rhombohedral LAO (R-3c, No. 167), (Ca_La + Sr_La) complex by HSE06 → binding energy (positive if they attract) (Ca_La(-1) + Sr_La(-1) → Ca_La–Sr_La(-2)) -0.15 eV
α-quartz germania, (Y_Ge + Y_Ge) complex by r²SCAN (remark: Y_Ge can rearrange into a lower defect) → binding energy (positive if they attract) (Y_Ge(0) + Y_Ge(0) → Y_Ge–Y_Ge(0)) 2.43 eV